| Crystal | Symmetry | Method | Largest Brillouin figure n⁷p²/ρv [10⁻⁹ m² s/kg] | Change of the mean refractive index with pressure [10⁻³ per GPa] | Largest stress-optic coefficient [per TPa] | Largest acousto-optic figure of merit for longitudinal sound [10⁻¹⁵ s³/kg] |
|---|---|---|---|---|---|---|
| Na<sub>2</sub>LiAuTe<sub>2</sub> | Pmc2<sub>1</sub>, #26 | r²SCAN+rVV10 | 3253.7 | 49.90 | 80 | 483.3 |
| Cs2Br3Cl3 | R3m | r²SCAN+rVV10 | 1142 | 51.25 | 54.2 | 110.81 |